Simulation summary

r2SCAN+U run on FePdF4 (space group Cmmm) finished: formation enthalpy = -2.0 eV per atom
r2SCAN run on La3Pt4Ge4 (space group P-4m2) finished: formation enthalpy = -1.1 eV per atom
r2SCAN run on NbCoH3 (space group Cmcm, No. 63) finished: formation enthalpy = -0.1 eV per atom
r2SCAN run on Y5Rh9Al2B2 (space group R-3m, No. 166) finished: formation enthalpy = -0.9 eV per atom
r2SCAN run on Pt6Sn2Si (space group P-62m, No. 189) finished: formation enthalpy = -0.5 eV per atom
r2SCAN run on CuGaF6 (space group P4_2nm, No. 102) finished: formation enthalpy = -2.2 eV per atom
r2SCAN+rVV10 run on SbF3 (space group Ama2, No. 40) finished: formation enthalpy = -2.5 eV per atom [expt.: formation enthalpy -915.5 kJ/mol (orthorhombic, 298 K)]
r2SCAN+rVV10 run on BiBO3 (space group R3) finished: formation enthalpy = -2.0 eV per atom
r2SCAN run on Y2MnCrO6 (space group P21/c) finished: formation enthalpy = -3.1 eV per atom
PBE run on Na2SeO4 (space group I-42d, No. 122) finished: formation enthalpy = -1.3 eV per atom [expt.: Na2SeO4 (orthorhombic, Fddd): formation enthalpy -1080 kJ/mol (298 K)]
rev-vdW-DF2 run on PtSeI (space group P-1) finished: formation enthalpy = -0.2 eV per atom
r2SCAN run on Eu2Si2O7 (space group C2/m, No. 12) finished: formation enthalpy = -3.1 eV per atom
r2SCAN run on ordered Na0.2Li0.8F (space group R-3m, No. 166) finished: formation enthalpy = -3.1 eV per atom
PBE+U run on NiMnAc2O6 (space group Fm-3m, No. 225) finished: formation enthalpy = -2.7 eV per atom
vdW-DF3-opt2 run on ReSeS (space group P-1) finished: formation enthalpy = -0.5 eV per atom
r2SCAN+rVV10 run on TlSrI3 (space group Pnma) finished: formation enthalpy = -1.5 eV per atom